compound, method, formation energy [eV per atom]
Heusler Pd2HfIn, revTPSS, -0.73